Formula & Case & Method & Remark & Φ (with adsorbate) [eV] \\
\hline
Ru(0001) with one fcc-bound H atom per top-layer Ru atom & reacted atomic N (turned into NH (with H from the slab, on Ru)), areal coverage of 0.99 per square nanometer & r2SCAN on r2SCAN+rVV10 geometries & other products may be lower & 4.67 \\
Mo(110) with half a monolayer of O adsorbed at three-fold hollows in a (2×1) pattern & reacted ZnEt2 (split into C2H5Zn (on Mo) and C2H5 (on Mo)), areal coverage of 0.89 per square nanometer & r2SCAN on r2SCAN+rVV10 geometries & other products may be lower & 4.72 \\